a P vacancy near the interface of pseudomorphic In0.5Ga0.5As on InP(001), 8.2 Å into the InP from interface 1, at a site bonded to 4 In by DFT-HSE06 (remark: one site in one model; one charge is only metastable; this method missed its lab check) → vertical level above valence band of In0.5Ga0.5As (charge +1 to 0) 1.10 eV, relaxation energy after the vertical transition (charge +1 to 0) 0.42 eV, vertical level above valence band of In0.5Ga0.5As (charge 0 to +1) 0.35 eV, relaxation energy after the vertical transition (charge 0 to +1) 0.32 eV, mass-weighted displacement ΔQ between the charge states (+1/0) 8.7 amu^½ Å